optB88-vdW on rev-vdW-DF2 geometries run on clean Cu(100) single-crystal surface, ordered monolayer of the amine C18H39N (R-NH2 → RNH2*, R = octadecyl), 3.94 molecules per square nanometre, with 1 in the computational cell (remark: not checked against measurements) finished: ΔE_rxn per molecule (vs uncoated surface + gas, negative if favourable) = -2.83 eV